Calculated properties

Task: estimate the transition-state theory on HSE06-D3(BJ)//r2SCAN+rVV10 result for the reaction [C4H10O3P]H* + Hf(NMe2)4 → [C4H10O3P]Hf(NMe2)3* + HNMe2 (Hf(NMe2)4 = tetrakis(dimethylamido)hafnium) at a full inhibitor layer of butylphosphonic acid (bound by BuPO3H2 + OH* → PC4H10O3* + H2O; 3.3 per nm²) on amorphous HfO2 with 6.7 OH per nm² (1.19 nm² cell, gas at 10 Pa) (remark: not checked against measurements; from a constrained structure, not a true saddle; one patch of a glass that a learned potential made; the separated products may be too high; the top may be a constrained point on the way into the layer; with estimated vibrations).
Answer: log10(net TOF / s⁻¹) at 150 °C, without competing reactions -4.2, log10(net TOF / s⁻¹) at 250 °C, without competing reactions -4.9 and log10(net TOF / s⁻¹) at 350 °C, without competing reactions -5.4

Task: estimate the transition-state theory on r2SCAN+rVV10 result for the reaction benzaldehyde → C7H5O* + H* (by C-H scission) on Cu(111) (clean surface) (0.88 nm² cell, gas at 10 Pa) (remark: this method missed its lab check on sticking probabilities; assumes that the H is carried off).
Answer: log10(net TOF / s⁻¹) at 150 °C, without competing reactions 1.5, log10(net TOF / s⁻¹) at 250 °C, without competing reactions 1.3, log10(net TOF / s⁻¹) at 350 °C, without competing reactions 1.2 and log10(net TOF / s⁻¹) at 450 °C, without competing reactions 1.1

Q: What does transition-state theory on optB88-vdW//r2SCAN+rVV10 give for the reaction Mo(CO)6 → Mo(CO)5* + CO* at a full inhibitor layer of butyltrihydroxysilane (bound by Si(nBu)(OH)3 → SiC4H11O3* + ½ H2; 5.4 per nm²), less one molecule per cell, on W(110) (clean surface) (1.48 nm² cell, gas at 10 Pa) (remark: not checked against measurements; from a constrained structure, not a true saddle; other bonds change too; the inhibitors move aside, over an unknown barrier; the product can fall back, so it assumes a further step that takes 1 s; the reference layer relaxed to a lower form; with estimated vibrations)?
A: The log10(net TOF / s⁻¹) at 150 °C, without competing reactions is -28.4, the log10(net TOF / s⁻¹) at 250 °C, without competing reactions is -26.0 and the log10(net TOF / s⁻¹) at 350 °C, without competing reactions is -24.3.

Q: What does transition-state theory on HSE06-D3(BJ)//r2SCAN+rVV10 give for the reaction O-[C4H12NSi]* + Mo(NtBu)2(NMe2)2 → O-Mo(NtBu)2(NMe2)* + [C4H12NSi]NMe2 (Mo(NtBu)2(NMe2)2 = bis(tert-butylimido)bis(dimethylamido)molybdenum) at a full inhibitor layer of bis(dimethylamino)dimethylsilane (bound by SiMe2(NMe2)2 + H* → SiC4H12N* + C2H7N; 2.1 per nm²) on amorphous SiO2 with 4.1×10¹⁴ OH/cm² (1.45 nm² cell, gas at 10 Pa) (remark: not checked against measurements; from a constrained structure, not a true saddle; one patch of a glass that a learned potential made; the slab has a lower form; with estimated vibrations)?
A: The log10(net TOF / s⁻¹) at 150 °C, without competing reactions is -25.9, the log10(net TOF / s⁻¹) at 250 °C, without competing reactions is -22.5 and the log10(net TOF / s⁻¹) at 350 °C, without competing reactions is -20.1.

Task: estimate the transition-state theory on optB88-vdW//r2SCAN+rVV10 result for the reaction O-H* + Ru(tmm)(CO)3 → O-Ru(CO)3(tmm·H)* (Ru(tmm)(CO)3 = tricarbonyl(trimethylenemethane)ruthenium) at a full inhibitor layer of (dimethylamino)trimethylsilane (bound by SiMe3(NMe2) + H* → SiC3H9* + C2H7N; 2.8 per nm²) on Cu2O(100) with 5.6 bridging OH per nm² (a model of copper's native oxide) (1.43 nm² cell, gas at 10 Pa) (remark: not checked against measurements; from a constrained structure, not a true saddle; the final products' energy is unknown; with estimated vibrations).
Answer: log10(net TOF / s⁻¹) at 150 °C, without competing reactions -43.1, log10(net TOF / s⁻¹) at 250 °C, without competing reactions -35.0 and log10(net TOF / s⁻¹) at 350 °C, without competing reactions -29.5

Q: What does transition-state theory on ωB97M-V//r2SCAN+rVV10 give for the reaction N-H* + Hf(NMe2)4 → N-Hf(NMe2)3* + HNMe2 (Hf(NMe2)4 = tetrakis(dimethylamido)hafnium) at a full inhibitor layer of acetylacetone (enol) (bound by Hacac + NH2* → C5H7O2* + NH3; 3.4 per nm²), less one molecule per cell, on amorphous Si3N4 with 4.3 NH2 and 4.3 NH per nm² (1.16 nm² cell, gas at 10 Pa) (remark: not checked against measurements; its edge-sharing tetrahedra may be unusually reactive; one patch of a glass that a learned potential made; the slab has a lower form; with estimated vibrations)?
A: The log10(net TOF / s⁻¹) at 150 °C, without competing reactions is -19.3, the log10(net TOF / s⁻¹) at 250 °C, without competing reactions is -16.9 and the log10(net TOF / s⁻¹) at 350 °C, without competing reactions is -15.3.

Q: What does transition-state theory on rev-vdW-DF2//r2SCAN+rVV10 give for the reaction SiH(NMe2)3 → Si(NMe2)3* + H* (SiH(NMe2)3 = tris(dimethylamino)silane) on Ru(0001) (clean surface) (1.01 nm² cell, gas at 10 Pa) (remark: this method missed its lab check on sticking probabilities; an upper limit; no saddle was found)?
A: The log10(net TOF / s⁻¹) at 150 °C, without competing reactions is 4.3, the log10(net TOF / s⁻¹) at 250 °C, without competing reactions is 4.3, the log10(net TOF / s⁻¹) at 350 °C, without competing reactions is 4.2 and the log10(net TOF / s⁻¹) at 450 °C, without competing reactions is 4.2.

Q: What does transition-state theory on r2SCAN+rVV10 give for the reaction HfCp2Me2 → Hf(C5H5)Me2* + C5H5* (HfCp2Me2 = bis(cyclopentadienyl)dimethylhafnium) on bare (100) face of TiN (1.16 nm² cell, gas at 10 Pa) (remark: this method missed its lab check on sticking probabilities; the product can fall back, so it assumes a further step that takes 1 s)?
A: The log10(net TOF / s⁻¹) at 150 °C, without competing reactions is -6.1, the log10(net TOF / s⁻¹) at 250 °C, without competing reactions is -5.4, the log10(net TOF / s⁻¹) at 350 °C, without competing reactions is -5.8 and the log10(net TOF / s⁻¹) at 450 °C, without competing reactions is -6.9.

Q: What does transition-state theory on optB88-vdW//r2SCAN+rVV10 give for the reaction MoCl5 → MoCl4* + Cl* at a full inhibitor layer of ethanol (bound by EtOH → C2H5O* + ½ H2; 4.2 per nm²), less one molecule per cell, on Pt(111) (clean surface) (1.67 nm² cell, gas at 10 Pa) (remark: not checked against measurements; from a constrained structure, not a true saddle; the inhibitors move aside, over an unknown barrier; the product can fall back, so it assumes a further step that takes 1 s; with estimated vibrations)?
A: The log10(net TOF / s⁻¹) at 250 °C, without competing reactions is -1.2, the log10(net TOF / s⁻¹) at 400 °C, without competing reactions is -3.9 and the log10(net TOF / s⁻¹) at 550 °C, without competing reactions is -5.6.

Q: What does transition-state theory on rev-vdW-DF2//r2SCAN+rVV10 give for the reaction [C2H5O]* + MoF6 → F* + [C2H5O]MoF5 at a full inhibitor layer of ethanol (bound by EtOH + OH* → C2H5O* + H2O; 5.4 per nm²), less one molecule per cell, on amorphous Al2O3 with 7.2×10¹⁴ OH/cm² (1.11 nm² cell, gas at 10 Pa) (remark: not checked against measurements; from a constrained structure, not a true saddle; one patch of a glass that a learned potential made; the slab has a lower form; with estimated vibrations)?
A: The log10(net TOF / s⁻¹) at 250 °C, without competing reactions is 0.4, the log10(net TOF / s⁻¹) at 400 °C, without competing reactions is 0.1 and the log10(net TOF / s⁻¹) at 550 °C, without competing reactions is -0.1.

Task: estimate the transition-state theory on HSE06-D3(BJ)//r2SCAN+rVV10 result for the reaction O-H* + Ru(EtCp)2 → O-Ru(EtCp)* + EtCpH (Ru(EtCp)2 = bis(ethylcyclopentadienyl)ruthenium) at a full inhibitor layer of butanethiol (bound by BuSH + OH* → C4H9S* + H2O; 2.7 per nm²), less one molecule per cell, on amorphous TiO2 with 4.1×10¹⁴ OH/cm² (1.46 nm² cell, gas at 10 Pa) (remark: not checked against measurements; one patch of a glass that a learned potential made; with estimated vibrations).
Answer: log10(net TOF / s⁻¹) at 150 °C, without competing reactions -19.1, log10(net TOF / s⁻¹) at 250 °C, without competing reactions -15.7 and log10(net TOF / s⁻¹) at 350 °C, without competing reactions -13.5

Q: What does transition-state theory on rev-vdW-DF2//r2SCAN+rVV10 give for the reaction [C4H7O]* + Mo(NtBu)2(NMe2)2 → NMe2* + [C4H7O]Mo(NtBu)2(NMe2)* (Mo(NtBu)2(NMe2)2 = bis(tert-butylimido)bis(dimethylamido)molybdenum) at a full inhibitor layer of butanal (bound by butanal → C4H7O* + ½ H2; 5.9 per nm²), less one molecule per cell, on bare Mo(110) (1.54 nm² cell, gas at 10 Pa) (remark: not checked against measurements; from a constrained structure, not a true saddle; the final products' energy is unknown; with estimated vibrations)?
A: The log10(net TOF / s⁻¹) at 150 °C, without competing reactions is -68.0, the log10(net TOF / s⁻¹) at 250 °C, without competing reactions is -56.3 and the log10(net TOF / s⁻¹) at 350 °C, without competing reactions is -48.2.

Task: estimate the transition-state theory on r2SCAN+rVV10 result for the reaction Ru(C6H6)(chd) → Ru(C6H6)* + chd (Ru(C6H6)(chd) = (benzene)(1,3-cyclohexadiene)ruthenium) on AlN(0001) with 3/4 ML NH2 and 1/4 ML NH3 on the top-layer Al atoms (1.00 nm² cell, gas at 10 Pa) (remark: this method missed its lab check on sticking probabilities; a lower path may exist; a spin crossing wasn't calculated; the path was followed in a higher electronic state; the polar slab has an unscreened field).
Answer: log10(net TOF / s⁻¹) at 150 °C, without competing reactions -23.5, log10(net TOF / s⁻¹) at 250 °C, without competing reactions -18.8, log10(net TOF / s⁻¹) at 350 °C, without competing reactions -15.6 and log10(net TOF / s⁻¹) at 450 °C, without competing reactions -13.2